At the B3LYP-D4/C-PCM with no outer waters level, the [ReO3(C3H3O4)(H2O)2] species in an aqueous medium (distorted octahedral, singlet, ligand bound by 1 carboxyl O, protonated at carboxyl O; ligand, in any protonation state: malonate) shows a Re–O(carboxyl) bond length of 2.083 Å, a length of the terminal Re–oxo bond of 1.715 Å, a distance from Re to the nearest coordinated water oxygen of 2.238 Å and a longest Re–OH2 bond length of 2.259 Å. At the optB88-vdW//rev-vdW-DF2 level, cyclo-C(CH2)CHCHCHCH_ads at the Ir(100) surface (remark: the same calculation in rev-vdW-DF2 missed its lab check) shows a ΔE_ads (negative for stable adsorption) of -4.14 eV and a reaction energy of formation from gaseous CH4 and gaseous H2 of 3.63 eV.